Simulation summary

[r2SCAN] Zn3YAs3 (space group Ama2): mean Y Bader volume = 15.6 Å3, mean Zn Bader volume = 15.6 Å3, mean As Bader volume = 28.8 Å3
[r2SCAN] Mg7Ga2Al2 (space group C2/m): mean Mg Bader volume = 9.8 Å3, mean Ga Bader volume = 43.6 Å3, mean Al Bader volume = 33.3 Å3
[r2SCAN] Al2SiS (space group I-42d): mean Al Bader volume = 7.8 Å3, mean Si Bader volume = 39.0 Å3, mean S Bader volume = 32.0 Å3
[r²SCAN+rVV10] Y6Sb3As2Te (space group C2/m): mean Y Bader volume = 16.4 Å3, mean Sb Bader volume = 40.9 Å3, mean As Bader volume = 35.7 Å3, mean Te Bader volume = 39.5 Å3
[r2SCAN] NiLaGe3 (space group I4mm): mean La Bader volume = 21.3 Å3, mean Ni Bader volume = 14.6 Å3, mean Ge Bader volume = 19.4 Å3
[r2SCAN] Al8Rh2Co (space group Immm): mean Co Bader volume = 21.0 Å3, mean Rh Bader volume = 33.0 Å3, mean Al Bader volume = 9.0 Å3
[r2SCAN] Sn2K (space group P6_3/mmc): mean K Bader volume = 21.8 Å3, mean Sn Bader volume = 35.8 Å3
[r2SCAN] CaSrH2Cl2 (space group P4mm): mean Sr Bader volume = 17.5 Å3, mean Ca Bader volume = 13.6 Å3, mean H Bader volume = 10.9 Å3, mean Cl Bader volume = 27.9 Å3
[r2SCAN] NiTi2P5 (space group Pnma): mean Ti Bader volume = 9.3 Å3, mean Ni Bader volume = 11.5 Å3, mean P Bader volume = 16.9 Å3
[r²SCAN+U] Ce3LiNa4O8 (space group R-3m): mean Na Bader volume = 8.7 Å3, mean Li Bader volume = 3.9 Å3, mean Ce Bader volume = 16.4 Å3, mean O Bader volume = 17.6 Å3
[r2SCAN] Ni12Ca2P7 (space group P-6): mean Ca Bader volume = 11.5 Å3, mean Ni Bader volume = 10.8 Å3, mean P Bader volume = 14.9 Å3
[r2SCAN] MnW2B2 (space group Immm): mean W Bader volume = 13.2 Å3, mean Mn Bader volume = 9.4 Å3, mean B Bader volume = 8.4 Å3
[r2SCAN] Ba8InSn2 (space group C2/m): mean Ba Bader volume = 39.8 Å3, mean In Bader volume = 71.6 Å3, mean Sn Bader volume = 64.8 Å3
[r2SCAN] Pd2Au3Sn2 (space group C2/m): mean Pd Bader volume = 17.4 Å3, mean Au Bader volume = 19.5 Å3, mean Sn Bader volume = 17.4 Å3
[r2SCAN] Ni5CrAs (space group P4/mmm): mean Cr Bader volume = 10.0 Å3, mean Ni Bader volume = 11.7 Å3, mean As Bader volume = 15.1 Å3
[r2SCAN] GaSr2Ba (space group I4/mmm): mean Ba Bader volume = 36.9 Å3, mean Sr Bader volume = 45.6 Å3, mean Ga Bader volume = 49.1 Å3
[r2SCAN] Zn3CaRb2F12 (space group R-3m): mean Rb Bader volume = 29.0 Å3, mean Ca Bader volume = 12.0 Å3, mean Zn Bader volume = 7.4 Å3, mean F Bader volume = 15.2 Å3
[r2SCAN] LaAl2 (space group P63/mmc): mean La Bader volume = 23.6 Å3, mean Al Bader volume = 22.0 Å3
[r2SCAN] AuPt2 (space group P-3m1): mean Pt Bader volume = 16.0 Å3, mean Au Bader volume = 15.9 Å3
[r²SCAN+rVV10] GeP2 (space group Pbam): mean Ge Bader volume = 15.9 Å3, mean P Bader volume = 23.9 Å3
[r2SCAN] Sc3Pd12Sb (space group P4/mmm): mean Sc Bader volume = 9.9 Å3, mean Pd Bader volume = 17.2 Å3, mean Sb Bader volume = 16.8 Å3
[r²SCAN+U] KWO8P2 (space group P2_1/c): mean K Bader volume = 20.4 Å3, mean W Bader volume = 10.2 Å3, mean P Bader volume = 2.8 Å3, mean O Bader volume = 16.5 Å3
[r2SCAN] Al11Zn18 (space group Cm): mean Zn Bader volume = 16.9 Å3, mean Al Bader volume = 14.1 Å3
[r2SCAN] PrCo2As2 (space group I4/mmm): mean Pr Bader volume = 19.7 Å3, mean Co Bader volume = 12.6 Å3, mean As Bader volume = 19.5 Å3